Simulation summary

* cobalt monosilicide (#198), point defect Clᵢ, minimum-energy Cl site, neighbors: 2 Co and 2 Si, with Si dislodged from host lattice sites: r²SCAN shortest Cl-Co interatomic distance 1.95 angstrom, shortest Cl-Si interatomic distance 2.06 angstrom, Cl–vacancy distance (vacancy on the nearest ideal Si site) 1.30 angstrom